* Mg₃Hf₂TiN₆ [C2/m], neutral Mg_Hf defect, supercell size: 36 atoms, reference: pure elements: DFT (PBEsol) defect formation energy 4.8 eV
* Na₄Ag₂SbBi [Amm2], neutral Bi_Na defect (site 2 of 2), supercell size: 32 atoms, reference: pure elements: DFT (r2SCAN) defect formation energy 1.6 eV
* Ti₃TaCo₈ [R3m], neutral V_Co defect (site 4 of 4), supercell size: 36 atoms, reference: pure elements: PET-OMat-S (machine-learned potential) defect formation energy 1.7 eV
* ZrRu₆P₄ [P6̄m2], neutral P_Ru defect (4-fold site), supercell size: 33 atoms, reference: pure elements: r2SCAN+SOC (remark: doubtful: it includes the strain energy of another functional's geometry) defect formation energy 3.1 eV
* Zr₄RhGa [I422], neutral Rh_Zr defect, supercell size: 24 atoms, reference: pure elements: DFT (PBEsol) defect formation energy -0.1 eV
* Ti6PdAu [Pm-3], neutral Ti vacancy, 32-atom cell, from the pure elements: r2SCAN+SOC (remark: doubtful: it includes the strain energy of another functional's geometry) defect formation energy 2.5 eV
* Nb₄AuSiC₂ [P6̄m2], neutral V_Si defect, supercell size: 32 atoms, reference: pure elements: DFT-LDA (remark: doubtful: it includes the strain energy of another functional's geometry) defect formation energy 2.1 eV
* germanium oxide (GeO₂) [I4̄2d], neutral V_O defect, Ge-rich environment, 24 atoms per supercell: DFT (r2SCAN) defect formation energy 0.5 eV